Calculations on an antimony-on-nitrogen substitution (Sb_N) in AlN (charge +3, spin 3/2, about C3v symmetry, nucleus: Al with 3 N at 1.82 to 1.83 Å and 1 Sb at 2.55 Å, 2.55 Å from the atom with the most spin, mean of 3 alike) with DD-PBE0 on HSE06 geometries (remark: the ground state is unsure; the isotropic part lacks core polarization) yield a ²⁷Al Fermi contact coupling A_iso of -5.80 MHz and a ²⁷Al dipolar hyperfine coupling b (A∥ = a_iso + 2b) of 4.18 MHz.
Calculations on a carbon-on-oxygen substitution neighboring a lanthanum-on-aluminum substitution (C_O–La_Al) in α-Al2O3 (space group R-3c, No. 167) (charge -1, spin 1/2, about C1 symmetry, nucleus: Al with 5 O at 1.89 to 2.04 Å and 1 C at 1.96 Å, 1.96 Å from the atom with the most spin) with HSE06 (remark: the isotropic part lacks core polarization) yield a ²⁷Al Fermi contact coupling A_iso of -25.1 MHz and a ²⁷Al dipolar hyperfine coupling b (A∥ = a_iso + 2b) of 1.84 MHz.